Calculated properties

With rev-vdW-DF2, we obtain for a substitutional carbon impurity on a host site 2.2 Å below the stepped (211) face of iridium (C moves off-site on relaxation) a height of the carbon atom over the uppermost atoms of the pristine surface of -0.29 Å, an off-centre displacement of the carbon atom of 2.35 Å, a minimum C–Ir interatomic distance of 1.99 Å, a Bader charge of the carbon atom of -0.50 e and a maximum displacement of the host atoms of 0.07 Å.
With rev-vdW-DF2, we obtain for a single C-for-Mo substitution 1.5 Å under the terminating Si plane of Mo3Si(110) (C moves off-site on relaxation) a height of the carbon atom over the uppermost atoms of the pristine surface of -1.04 Å, an off-centre displacement of the carbon atom of 1.12 Å, a minimum C–Si interatomic distance of 1.93 Å, a minimum C–Mo interatomic distance of 2.13 Å, a Bader charge of the carbon atom of -1.47 e and a maximum displacement of the host atoms of 0.45 Å.
With rev-vdW-DF2, we obtain for C incorporated interstitially just under the mixed Al–Ni termination of NiAl(110) (1.4 carbon atoms per nm², in the most stable of the sites lying 2.15 to 4.3 Å under the surface) (remark: a whole plane shifted sideways, so it may depend on the slab's size) a height of the carbon atom over the uppermost atoms of the pristine surface of -3.07 Å, a minimum C–Al interatomic distance of 1.90 Å, a minimum C–Ni interatomic distance of 1.96 Å and a Bader charge of the carbon atom of -1.76 e.
With rev-vdW-DF2, we obtain for the Si/Ti-terminated (131) surface of C54-type TiSi2 containing one C-on-Ti point defect 0.6 Å deep (lattice constants ordered a < b < c, carbon displaced from the site upon relaxation) (remark: metastable, as a structure with a displaced host atom lies lower) a height of the carbon atom over the uppermost atoms of the pristine surface of -0.97 Å, an off-centre displacement of the carbon atom of 1.33 Å, a minimum C–Si interatomic distance of 1.88 Å, a minimum C–Ti interatomic distance of 2.21 Å, a Bader charge of the carbon atom of -2.38 e and a maximum displacement of the host atoms of 1.00 Å.
With rev-vdW-DF2, we obtain for C in place of one Cu atom 1.0 Å below the Al-terminated θ-CuAl2(001) surface (C relaxes off the site) a height of the carbon atom over the uppermost atoms of the pristine surface of 0.33 Å, an off-centre displacement of the carbon atom of 1.30 Å, a minimum C–Al interatomic distance of 2.01 Å, a Bader charge of the carbon atom of -2.66 e and a maximum displacement of the host atoms of 0.34 Å.
Calculations on an interstitial C atom beneath the Rh(111) surface (1.8 carbon atoms per nm², in the most stable of the sites lying 2.15 to 4.3 Å under the surface) with rev-vdW-DF2 yield a height of the carbon atom over the uppermost atoms of the pristine surface of -3.22 Å, a minimum C–Rh interatomic distance of 2.00 Å and a Bader charge of the carbon atom of -0.51 e.
Calculations on C at a subsurface interstitial site of Si-terminated TaSi2(10-12) (most stable subsurface site within 2.15 Å of the surface, 1.0 C per nm²) with rev-vdW-DF2 yield a height of the carbon atom over the uppermost atoms of the pristine surface of -0.76 Å, a minimum C–Si interatomic distance of 1.81 Å and a Bader charge of the carbon atom of -2.25 e.
Calculations on an adatom of carbon on the (110)-oriented niobium surface (C areal density 1.6 nm⁻², minimum-energy site) with rev-vdW-DF2 yield a height of the carbon atom over the uppermost atoms of the pristine surface of 0.25 Å, a minimum C–Nb interatomic distance of 2.05 Å and a Bader charge of the carbon atom of -1.56 e.
With rev-vdW-DF2, we obtain for the saddle point for C migration into the Si-terminated (111) surface of NiSi2 (2.0 C atoms per nm², between the lowest-energy surface and subsurface (depth ≤ 2.58 Å) sites) a height of the carbon atom over the uppermost atoms of the pristine surface of 0.02 Å, a minimum C–Si interatomic distance of 1.82 Å, a minimum C–Ni interatomic distance of 1.98 Å and a Bader charge of the carbon atom of -1.76 e.